DFT results

| formula | case | method | remark | electrostatic potential jump at a displacement field of 0 V/nm [mV] | electrostatic potential jump at a displacement field of 2 V/nm [mV] |
|---|---|---|---|---|---|
| 4-layer stack of InSe in AbbA BccB CaaC AbbA stacking | stacking listed bottom to top, anions in uppercase, under an out-of-plane electric field D/ε0, positive pointing up, fixed atomic positions, step = top minus bottom vacuum potential, excluding the drop of the applied field itself | HSE06 on r2SCAN+rVV10 geometries | not checked against measurements | 2.0 | 5729.7 |